Simulation summary

* Zn substituting for Hf near the a-HfO2/a-InGa3Zn2O8 interface, 0.1 Å from interface 1 in a-InGa3Zn2O8, coordinated by 6 O: HSE06 (remark: one site in one model; a metastable level; includes a wider rearrangement of the stack; not converged with the cell's size; its depth differs with its charge; this method missed its lab check; includes rebonding) ε_vert(-1→-2) − E_VBM(a-InGa3Zn2O8) 3.06 eV, Franck-Condon shift in the final state of the -1 → -2 charge transition 1.49 eV, ε_vert(-2→-1) − E_VBM(a-InGa3Zn2O8) 0.54 eV, Franck-Condon shift in the final state of the -2 → -1 charge transition 1.03 eV, ΔQ (-1/-2) 19.8 amu^½ Å